Crystal, System, Functional, Remark, Log10 of the rate constant of the reaction from the adsorbed state in s⁻¹ (250 °C), Log10 of the reverse rate constant in s⁻¹ (250 °C), Log10 of the reaction probability per collision (250 °C)
OH-terminated amorphous HfO2 (6.7 OH nm⁻²), "reaction O-H* + Hf(NEtMe)4 → O-Hf(NEtMe)3* + HNEtMe (Hf(NEtMe)4 = tetrakis(ethylmethylamido)hafnium) at a full inhibitor layer of bis(dimethylamino)dimethylsilane (bound by SiMe2(NMe2)2 + H* → SiC4H12N* + C2H7N; 1.7 per nm²), surface cell area 1.19 nm², p = 10 Pa", transition-state theory on r2SCAN+rVV10, "not checked against measurements; a surface atom is drawn up, over an unknown barrier; an unconfirmed saddle; one patch of a glass that a learned potential made; with estimated vibrations", -5.8, 3.1, -17.4